First-principles data

| Compound | Symmetry | Functional | Remark | Formation energy [eV atom⁻¹] |
|---|---|---|---|---|
| AlN7Sc4Y2 | Imm2 | DFT-PBE | - | -1.63 |
| AlI4Na | Pnma | DFT-PBE | doubtful: it includes the strain energy of another functional's geometry | -1.03 |
| AlGaInPSb2 | C2221 | PET-OMAD-S (machine-learned potential) | - | -0.16 |
| D03 TaW3 | - | DFT-PBE | doubtful: it includes the strain energy of another functional's geometry | -0.08 |
| CInNbSc | P63mc | DFT-PBE | - | -0.59 |
| MgSbSe3 | R-3 | PBE+D3(BJ) | - | -0.47 |
| Ge2Hf3 | P4/mbm | rev-vdW-DF2 | doubtful: it includes the strain energy of another functional's geometry | -0.67 |
| CaGe2 | P-3m1 | rev-vdW-DF2 | doubtful: it includes the strain energy of another functional's geometry | -0.50 |
| Hf2S5Se3Sn2 | Cm | PBE+D3(BJ) | - | -0.98 |
| Ge2IrPt | Pmn21 | PET-MAD-S 1.6 (machine-learned potential) | - | -0.42 |
| CoPtSi4 | R-3m | DFT-PBEsol | - | -0.55 |
| pyrite-type P2Pt | - | DFT-PBE | doubtful: it includes the strain energy of another functional's geometry | -0.69 |